Within DFT (r2SCAN), amorphous Sn58Si22Hf14In6 oxide (remark: a learned potential made the glass) is found to have a static dielectric constant of 13.1.
a-Ge–Si–S (26 at.% Ge, 10 at.% Si and 64 at.% S) was studied in a learned potential, where its density equals 2.432 g/cm³, its number density equals 34.69 atoms/nm³ and its mean coordination equals 2.699.